Computed values

r2SCAN-D4//ωB97X-D3(BJ) run on gas-phase dissociative ionization e⁻ + Se(NMe2) → Se⁺ + NMe2 + 2 e⁻ (remark: not checked against measurements) finished: thermochemical threshold at 0 K = 12.24 eV
PBE0-D3(BJ) run on the gas-phase reaction HfMe4 + H2O → HfMe3(OH) + CH4 (remark: not checked against measurements; a structure keeps a stray imaginary mode; the reactants first form a complex; the barrier from the reactants' complex may be much higher) finished: enthalpy of activation, ΔH‡, at T = 298 K for a single step, with separated reactants as the zero of enthalpy = -12.7 kJ/mol, entropic term ΔS‡ of the one-step barrier at 298 K and 1 bar, measured from separated reactants = -147 J/(mol K)
ωB97M-V//ωB97X-D3(BJ) run on gaseous Ni(CO)3(PMe3), name: tricarbonyl(trimethylphosphine)nickel (remark: not checked against measurements; the double hybrid and the other functionals disagree; the ion is at best metastable) finished: VDE (anion) = 0.35 eV
r2SCAN+rVV10 on rescaled rev-vdW-DF2 geometries run on single nitrogen atom substituted into the iridium lattice 2.2 Å beneath the (111) face, optimized geometry has N off its nominal site (remark: the same calculation in rev-vdW-DF2 missed its lab check on pure metals) finished: N-on-Ir defect formation energy E_f (chemical potentials: gas-phase NH₃ − 3/2 H₂ for N, elemental solid for Ir) = 4.00 eV, energy of the impurity at this site relative to the same kind of site 4.4 Å deep (negative means more stable here) = -0.72 eV
PBEsol on r2SCAN geometries run on Al₃Sc (scandium trialuminide) (Pm3̄m, cubic), Fe incorporated on the Sc sublattice (remark: not checked against measurements) finished: E_sol(Fe), μ_Fe = E_bulk(Fe), μ_Sc = E_bulk(Sc) = 2.47 eV
HSE06 on r2SCAN geometries run on am-InGaZnO₄, O atom (bonded to 2 In, 1 Ga and 1 Zn; 3.78 Å from the defect) at interstitial H (charge +1; as a hydroxyl; nearest metals Zn at 2.2 Å, Ga at 2.4 Å, In at 2.7 Å, Ga at 2.8 Å and In at 2.9 Å) (remark: such values missed their lab check; a learned potential made the glass) finished: ¹⁷O quadrupole coupling constant (C_Q) = -3.32 MHz
PBEsol with spin–orbit coupling + Landauer transport run on the fcc Ir(111) / 2 atomic planes of bcc W(110) / fcc Ir(111) junction, listed from the bottom up, matched at 15:14:15 surface cells, strained by up to 1.8%, each crystal's close-packed rows turned from the last one's by 11° then 11°, the two leads twinned (remark: the same calculation in r2SCAN missed its lab check on sharp joins of pure metals; an idealized interface) finished: specific resistance = 1.52 fΩ m², R̄ = 73.2 %, areal Landauer conductance = 0.4809 ×10¹⁵ S/m²
rev-vdW-DF2 with spin-orbit coupling run on antiparallel-stacked ZrSe₂ bilayer in the AbC AcB configuration, 4 GPa pressure applied perpendicular to the layers, first letter is the lowest site, anion sites in capitals (remark: not checked against measurements) finished: Ev(Γ) vs. top-surface vacuum level = -5.501 eV, fraction of the VBM probability density in layer 1 from the bottom = 68 %, fraction of the VBM probability density in layer 2 from the bottom = 32 %, energy of the conduction band bottom at M with the top-side vacuum level set to zero = -5.301 eV, proportion of the conduction-band-edge state localised in layer 1 from the bottom = 12 %, proportion of the conduction-band-edge state localised in layer 2 from the bottom = 88 %